At the r²SCAN level, Ru diffusing interstitially in TiB2 (P6/mmm, hexagonal) (remark: not checked against measurements; may not be converged with the cell's size) shows a formation energy of the highest transition state for Ru migration, referenced to bulk Ru of 11.18 eV.
At the optB86b-vdW on r2SCAN geometries level, Si diffusing interstitially in Ta (P4_2/mnm, tetragonal) (remark: not checked against measurements) shows a formation energy of the highest transition state for Si migration, referenced to bulk Si of 2.30 eV.
According to RPBE on r2SCAN geometries, Ti diffusing interstitially in WSi2 (I4/mmm, tetragonal) (remark: not checked against measurements; may not be converged with the cell's size) has a formation energy of the highest transition state for Ti migration, referenced to bulk Ti of 7.36 eV.
According to PBEsol on r2SCAN geometries, Ni diffusing interstitially in MoSi2 (I4/mmm, tetragonal) (remark: not checked against measurements; may not be converged with the cell's size) has a formation energy of the highest transition state for Ni migration, referenced to bulk Ni of 5.26 eV.
According to RPBE on r2SCAN geometries, Ni diffusing interstitially in Zr (P6_3/mmc, hexagonal) (remark: not checked against measurements) has a formation energy of the highest transition state for Ni migration, referenced to bulk Ni of 1.01 eV.